Task: estimate the MS2 result for CoIrRuTa (Pmmm) (+1.6% [100] uniaxial strain).
Answer: density of states within about 0.2 eV of the Fermi energy 0.720 states/eV per atom and mean magnitude of the group velocity on the Fermi surface 4.153 10⁵ m/s

Task: estimate the revTPSS result for BVSi2 (R3m) (at 8 GPa).
Answer: density of states within about 0.2 eV of the Fermi energy 0.437 states/eV per atom and mean magnitude of the group velocity on the Fermi surface 4.790 10⁵ m/s

Q: What does rev-vdW-DF2 give for MoVP2Cl2 (P-6m2)?
A: The density of states within about 0.2 eV of the Fermi energy is 0.892 states/eV per atom.

Task: estimate the PBEsol result for B1 InN (-0.75% [001] uniaxial strain).
Answer: density of states within about 0.2 eV of the Fermi energy 0.019 states/eV per atom, strain energy 0.511 meV per atom and uniaxial stress (tension positive) -1.623 GPa

Q: What does AM05 give for Ag2Ni3 (R-3m)?
A: The density of states within about 0.2 eV of the Fermi energy is 1.873 states/eV per atom and the maximum site-projected spin moment is 0.002 Bohr magnetons.

Task: estimate the LDA result for fluorite-type CoSi2 ((001) in-plane biaxial strain of +2%, no out-of-plane cell relaxation).
Answer: density of states within about 0.2 eV of the Fermi energy 0.348 states/eV per atom, mean magnitude of the group velocity on the Fermi surface 7.430 10⁵ m/s, strain energy 12.90 meV per atom and average of the two in-plane principal stresses (tension taken as positive) 7.987 GPa

Q: What does LDA give for WMoN2 (P-3m1) (-1.2% [0001] uniaxial strain)?
A: The density of states within about 0.2 eV of the Fermi energy is 0.442 states/eV per atom and the mean magnitude of the group velocity on the Fermi surface is 7.253 10⁵ m/s.

Q: What does PBE give for HfNb2CN2 (P3m1) (+4.5% shear strain between [1-100] and [0001])?
A: The density of states within about 0.2 eV of the Fermi energy is 0.404 states/eV per atom.

Task: estimate the PBE result for AlCuCo2 (P3m1).
Answer: density of states within about 0.2 eV of the Fermi energy 0.860 states/eV per atom, mean magnitude of the group velocity on the Fermi surface 2.693 10⁵ m/s, degree of spin polarisation around E_F -57.88 %, maximum site-projected spin moment 1.723 Bohr magnetons, orientationally averaged unscreened plasma frequency 5.055 eV and free-carrier plasma energy in the ab plane 5.038 eV

Q: What does PBEsol give for Hg2AgAu (Fm-3m) (fixed AuAgGa2 cell)?
A: The density of states within about 0.2 eV of the Fermi energy is 0.247 states/eV per atom and the mean magnitude of the group velocity on the Fermi surface is 14.20 10⁵ m/s.

Task: estimate the r2SCAN+rVV10 result for WTiGe2 (Pmm2) (-2.25% uniaxial strain along [001]).
Answer: density of states within about 0.2 eV of the Fermi energy 0.395 states/eV per atom and mean magnitude of the group velocity on the Fermi surface 6.321 10⁵ m/s

Task: estimate the WC result for CuCoSi2 (Pmc2_1) (under biaxial strain of +1% in the (001) plane).
Answer: density of states within about 0.2 eV of the Fermi energy 0.313 states/eV per atom

Experimentally, FeCO3 (R-3c) has an ordered moment of 5 μB (calcite type, for Fe, neutron diffraction).
Q: What does LDA give for calcite-type FeCO3?
A: The density of states within about 0.2 eV of the Fermi energy is 1.020 states/eV per atom, the degree of spin polarisation around E_F is -100 % and the maximum site-projected spin moment is 3.566 Bohr magnetons.

Q: What does PBEsol give for SnSb2Se2Te2 (R-3m) (under biaxial strain of +0.8% in the (0001) plane)?
A: The density of states within about 0.2 eV of the Fermi energy is 0.252 states/eV per atom, the strain energy is 0.720 meV per atom and the average of the two in-plane principal stresses (tension taken as positive) is 0.473 GPa.

Q: What does PW91 give for Ti4Si3Ge (P2/m) (under biaxial strain of +2.4% in the (001) plane)?
A: The density of states within about 0.2 eV of the Fermi energy is 0.527 states/eV per atom.

Q: What does PBE+rVV10L give for TePBr (P-6m2)?
A: The density of states within about 0.2 eV of the Fermi energy is 0.603 states/eV per atom.

Task: estimate the revTPSS result for BiTe (Fm-3m) (remark: doubtful).
Answer: density of states within about 0.2 eV of the Fermi energy 0.828 states/eV per atom and mean magnitude of the group velocity on the Fermi surface 11.45 10⁵ m/s

Task: estimate the PBEsol result for AlMnSr2O6 (P4/mmm) (fixed Sr2MnFeO6 cell).
Answer: density of states within about 0.2 eV of the Fermi energy 0.571 states/eV per atom, degree of spin polarisation around E_F 61.66 % and maximum site-projected spin moment 2.134 Bohr magnetons

Task: estimate the LDA result for Ni3PdSi4 (Pm) ((001) in-plane biaxial strain of +3%, no out-of-plane cell relaxation).
Answer: density of states within about 0.2 eV of the Fermi energy 0.280 states/eV per atom and average of the two in-plane principal stresses (tension taken as positive) 11.24 GPa

Q: What does PBEsol give for RuPt2CoSi4 (Pm)?
A: The density of states within about 0.2 eV of the Fermi energy is 0.276 states/eV per atom, the degree of spin polarisation around E_F is 8.44 % and the maximum site-projected spin moment is 0.133 Bohr magnetons.

Q: What does rSCAN give for Nb2CGe MAX phase?
A: The density of states within about 0.2 eV of the Fermi energy is 0.333 states/eV per atom.

Q: What does LDA+SOC give for MoC (F-43m)?
A: The density of states within about 0.2 eV of the Fermi energy is 0.577 states/eV per atom.

Q: What does rev-vdW-DF2 give for TaMoSe4 (P-6m2)?
A: The density of states within about 0.2 eV of the Fermi energy is 0.437 states/eV per atom.

Q: What does PBEsol give for SiSb (P63/mmc) (remark: doubtful)?
A: The density of states within about 0.2 eV of the Fermi energy is 0.173 states/eV per atom and the mean magnitude of the group velocity on the Fermi surface is 5.908 10⁵ m/s.